DFT results

Within r2SCAN+rVV10, a (0001)-oriented surface of ErCl₂ (erbium dichloride) (space group P6₃/mmc) (remark: 4f levels left out) is found to have an ionisation energy of 4.29 eV.